Formula, System, Method, Remark, Half the slab's total excess 2D stress along the 5.04 Å lattice vector (tensile positive) [N/m], Half the slab's total excess 2D stress perpendicular to the 5.04 Å lattice vector (tensile positive) [N/m], Excess shear stress abs(σ_12) per slab surface (axis 1 along the 5.04 Å lattice vector) [N/m]
"freestanding (001)-oriented Hf0.5Zr0.5O2 thin film 6 cation layers thick, cut from the ferroelectric orthorhombic Pca2_1 phase", "polar axis along c, alternating Hf/Zr layers, 1 OH⁻ added to the positive face and 1 H⁺ to the negative face per 1×2 cell (53 Å²)", r²SCAN+rVV10, not checked against measurements; includes the effect of the field from its faces' net charge, -1.14, 2.45, 0.44
unsupported 8-cation-layer HfO2 (112) slab cleaved from the tetragonal P42/nmc phase, "Miller indices based on a 3.6 × 3.6 × 5.2 Å unit cell, replacement of 3 O with 2 N, 1 such per 36 Å² cell on each surface", r²SCAN+rVV10, "not checked against measurements; the film left that phase as it relaxed, and what it became depends on the search", -2.73, 7.24, 0.01